Calculated properties

Formula & Space group & System & Method & Remark & Result \\
\hline
the reaction ScCp2Cl* + H* → ScCp2* + HCl* on Al/Sc-terminated Al3Sc(111) & - & - & harmonic transition-state theory on RPBE//rev-vdW-DF2 & probably too high; no saddle, and the path may rise further & log10 of the forward reaction rate per site in s⁻¹ at unit coverages and 200 °C -8.4; log10 of the forward reaction rate per site in s⁻¹ at unit coverages and 300 °C -4.4; log10 of the forward reaction rate per site in s⁻¹ at unit coverages and 400 °C -1.6; log10(k_rev/s⁻¹) at 300 °C, per site at unit coverages 11.9 \\
HfZrO4 & Pc & Mg on Hf's site, polar orthorhombic phase, Hf and Zr in alternate (001) planes, charge -1, spin 1/2, about C1 symmetry & HSE06 & - & total hafnium spin population -0.01 electrons; total magnesium spin population -0.01 electrons; total oxygen spin population 1.03 electrons; total zirconium spin population -0.02 electrons \\
unsupported 8-cation-layer (101) slab cleaved from ferroelectric o-ZrO2 (Pca21) & - & polar along c, added F⁻/H⁺ ion pairs at 1 per 37 Å² cell, anion on the positive face and cation on the negative & r2SCAN+rVV10 & not checked against measurements & relative polar displacement (film center/bulk, along P_bulk) 113 %; magnitude of the in-plane cation off-centering relative to the anions at the slab center 0.227 Å; cation off-centering with respect to the anion sublattice in the middle of the film, toward the positive face 0.234 Å \\
ferroelectric orthorhombic HfO2 & - & Va_O–Va_O, charge -1, spin 1/2, on the O site with 4 Hf at a mean 2.18 Å and the O site with 4 Hf at a mean 2.18 Å, about C1 symmetry, nucleus: Hf with 6 O at 2.04 to 2.23 Å, 3.84 Å from the atom with the most spin & PBEsol on HSE06 geometries & this charge is never the stable one; the electron may be partly the host's own & net unpaired spin inside the atomic Voronoi polyhedron 0.091 electrons \\
a-WO3 surface (4.1 OH nm⁻²) representing the native oxide of tungsten & - & reaction [C5H13O2Si]* + Ru(tmm)(CO)3 → [C5H13O2Si]Ru(tmm)(CO)2* + CO (Ru(tmm)(CO)3 = tricarbonyl(trimethylenemethane)ruthenium) at a full inhibitor layer of trimethoxy(propyl)silane (bound by Si(nPr)(OMe)3 + H* → SiC5H13O2* + CH4O; 2.0 per nm²), less one molecule per cell,, 1.46 nm² periodic slab model & rev-vdW-DF2//r2SCAN+rVV10 & not checked against measurements; one patch of a glass that a learned potential made & reaction energy with the products still adsorbed, referenced to the separated reactants 0.86 eV; reaction energy from the separated reactants to the separated products 1.07 eV \\
the reaction W((CH3)3CN)(N(CH3)2)* → W((CH3)3CN)* + N(CH3)2* on Si-terminated tetragonal WSi2(112) & - & - & harmonic transition-state theory on optB88-vdW//rev-vdW-DF2 & the same calculation in rev-vdW-DF2 missed its lab check on barriers & log10 of the forward rate constant in s⁻¹ at 200 °C 8.2; log10 of the forward rate constant in s⁻¹ at 300 °C 9.2; log10 of the forward rate constant in s⁻¹ at 400 °C 9.8; log10(k_rev/s⁻¹) at 300 °C, per site at unit coverages 7.6 \\
second intermediate in the aqueous cleavage of the Si-Ge bond of Si(GeH3)3-GeH3 (a cluster model of SiGe) by F⁻ & - & 3 further explicit waters, etchant at 1 mol/L, associative path; at this point: with the bond broken and a new group on the center & B3LYP-D4/C-PCM & - & d(Si–Ge) for the bond to the leaving group 3.828 Å; d(Si–F) of the new bond 1.681 Å; new bond–leaving group bond angle 178 ° \\
gaseous CBrI & - & name: bromoiodomethylene & ωB97X-D3(BJ) & - & harm. freq. (mode 1/3, ascending) 163 cm^-1; harm. freq. (mode 2/3, ascending) 552 cm^-1; harm. freq. (mode 3/3, ascending) 699 cm^-1 \\
unsupported 6-cation-layer (001) slab cleaved from ferroelectric o-Hf0.5Zr0.5O2 (Pca21) & - & polar axis c, Hf and Zr in alternate planes, 1×2 cell, with 2 × (OH⁻ added on the positive face and H⁺ added on the negative face), doped with 2 Y for Hf and 1 O vacancy per 53 Å² cell, dopants in the outermost cation layer at the polarization's negative face & r2SCAN+rVV10 & not checked against measurements & average effective coordination number of Y 5.4; average bond length around yttrium 2.246 Å; mean net atomic charge of Y from Bader analysis 2.23 e; smallest yttrium–yttrium spacing 3.46 Å; shortest Y–V_O distance 2.23 Å; bond-vector change averaged over bonds far from the dopants 0.01 Å \\
bare W(110) & - & reaction [C6H13S]* + Mo(CO)6 → [C6H13S]Mo(CO)5* + CO at a full inhibitor layer of hexanethiol (bound by HexSH → C6H13S* + ½ H2; 6.1 per nm²), less one molecule per cell,, 1.48 nm² cell, gas at 10 Pa & transition-state theory on optB88-vdW//r2SCAN+rVV10 & not checked against measurements; a lower path may exist; from a constrained structure, not a true saddle; the reference layer relaxed to a lower form; the top may be a constrained point on the way into the layer; with estimated vibrations & log10 k_fwd (k_fwd in s⁻¹, adsorbed reactant) at 250 °C -20.7 \\
Si–Si bond oxidation in Si(OH)3-SiH3 (Si cluster model) by aqueous HO2⁻ & - & 4 more waters included explicitly, 1 mol dm⁻³ etchant, oxidation proceeds stepwise & ωB97M-V/SMD//B3LYP-D4 & this method missed its lab check & gas-phase electronic component of the free-energy barrier at 25 °C 34.5 kJ/mol; solvation part of ΔG_act (continuum model, T = 25 °C) 6.6 kJ/mol; ΔZPVE term in ΔG‡ (25 °C) -2.4 kJ/mol; thermal enthalpy contribution to the Gibbs free energy of activation at 25 °C -0.9 kJ/mol; −TΔS‡ at 25 °C 4.2 kJ/mol \\
SiC & F-43m, No. 216 & (111) nanotwin three interplanar spacings thick, for the two interfaces together & PBEsol on r2SCAN geometries & - & change in electron potential energy across the fault in the direction of the cation face 0.243 eV \\
gaseous Ir(O2CH)3 & - & name: tris(formato)iridium & ωB97M-V//ωB97X-D3(BJ) & - & Ir 5d character of the orbital vacated on vertical ionization 80 %; O 2p character of the orbital vacated on vertical ionization 15 %; r.m.s. radius of the orbital that loses an electron on vertical ionisation 1.3 Å \\
NiSi2 & - & (021) surface, fluorite structure, unreconstructed, terrace ending in a whole Si-Ni-Si layer, vicinal to (111), third lowest-energy edge termination in PBEsol at midway chemical potentials, whose least coordinated atom is Si with 4 neighbours, stoichiometric & LDA on rescaled PBEsol geometries & not checked against measurements & specific surface energy 1.77 J/m^2 \\
Rh2Si & Pnma, No. 62 & - & r2SCAN + defect scattering theory & not checked against measurements; this defect holds the excess only below a site fraction of about 3e-06 at 400 °C & off-stoichiometry residual resistivity coefficient per at.% Si excess at low defect concentration, for V_Rh vacancies on the 4c site with shortest bond to Si (2.47 Å) 104 μΩ cm \\
solid Cu(C7H11N2)(C5H12Si) (C7H11N2 has SMILES CC([NH-])=CC1=NCCC1, C5H12Si has SMILES C=C[Si](C)(C)C) & - & molecular crystal, space group P21/c, Z = 4 in the primitive cell & r2SCAN+rVV10//rev-vdW-DF2 & the same calculation in rev-vdW-DF2 missed its lab check on differences between like compounds & electronic sublimation energy (no vibrational corrections) 116.0 kJ/mol; ΔH_sub(298 K) 111.2 kJ/mol \\
amorphous InGaZnO_x (In/Ga/Zn molar ratio 1/2/1) & - & In atom (bonded to 6 O; 3.95 Å from the defect) at interstitial H (charge +1; as a hydroxyl; nearest metals Ga at 2.3 Å, Zn at 2.4 Å, Ga at 2.5 Å, Zn at 2.7 Å and Ga at 2.9 Å) & r2SCAN & such values missed their lab check, which had only other elements; a learned potential made the glass & ¹¹⁵In nuclear quadrupole coupling constant (C_Q) 100 MHz; quadrupole asymmetry parameter η 0.72 \\
Ru & P63/mmc, No. 194 & point defect Cd_Ru & RPBE + defect scattering theory & - & orientationally averaged specific residual resistivity (dilute limit) 6.48 μΩ cm per at.% \\
gaseous ZnCl2(NHMe2) & - & name: dichloro(dimethylamine)zinc & ωB97X-D3(BJ) & - & Zn Hirshfeld charge 0.46 e; partial charge per Cl atom (Hirshfeld) -0.37 e; Hirshfeld charge on the dimethylamine ligand 0.26 e \\
amorphous In-Ga mixed oxide with a molar In-to-Ga ratio of 1:2 & - & Ga atom (bonded to 4 O; 3.79 Å from the defect) at interstitial H (charge -1; as H on metal; nearest metals In at 1.8 Å, In at 2.0 Å, Ga at 2.8 Å, In at 3.0 Å and In at 3.6 Å) & r2SCAN & not checked against measurements; a learned potential made the glass; usually not the lowest form at this charge; includes a lasting rearrangement of the glass; without the cell's charged background, about 0.2 eV higher per unit of positive charge; with the core hole its sign may differ & initial-state Ga 1s binding energy relative to the average for gallium in the defect-free film -0.25 eV; initial-state Ga 1s core-level binding energy shift relative to the same atom in the defect-free structure -0.19 eV \\
clean TiN (100) facet & - & reaction [C2H3O2]* + MoCl5 → Cl* + [C2H3O2]MoCl4* at a full inhibitor layer of acetic acid (bound by AcOH → C2H3O2* + ½ H2; 5.6 per nm²), in-plane cell area 1.78 nm², pressure of the gas 10 Pa & transition-state theory on r2SCAN+rVV10 & not checked against measurements; each molecule is taken to wait as the bound ion; from a constrained structure, not a true saddle; the adsorbed precursor is ionized, so this holds only at about one per cell; with estimated vibrations & Arrhenius activation energy Ea with the adsorbed state as initial state, T = 400 °C 0.73 eV; log10(ν / s⁻¹) of the reaction out of the adsorbed state at 400 °C 10.8; log10 k_fwd (k_fwd in s⁻¹, adsorbed reactant) at 400 °C 5.3; log10 of the one-way (forward) rate per site in s⁻¹ at 400 °C, with no reverse reaction 4.1 \\
hole-induced peroxide defect (self-trapped holes, net charge +2) in amorphous In-Ga-Zn oxide of atomic ratio In:Ga:Zn = 2:1:1 & - & in a few-Å radius around an O site at the VB edge, original nearest neighbors Ga 1.88 Å, Zn 1.88 Å, Zn 1.91 Å & DD-PBE0 & a learned potential made the glass; not checked against measurements, and a related check on crystals missed; one site in one model & (0/2+) CTL below the CBM 1.96 eV; (0/2+) CTL above the VBM 1.24 eV \\
the gas-phase silylation Ti(N(CH3)2)3Cp + Si2H6 → Ti(N(CH3)2)2(SiH3)Cp + SiH3N(CH3)2 & - & - & PW6B95-D3(BJ)//ωB97X-D3(BJ) & not checked against measurements & ΔH_rxn at 298 K 5.7 kJ/mol \\
reaction HF + Si(OH)2(NH2)(NHSiH3) → SiH3(NH2) + SiF(OH)2(NH2) in aqueous solution & - & 1 M undissociated species in pure water, implicit solvent only & ωB97M-V/SMD//B3LYP-D4 & checked against only a few measurements; the continuum hydrates HF too weakly & Gibbs free energy of reaction at 25 °C -77.0 kJ/mol; reaction electronic energy -68.4 kJ/mol \\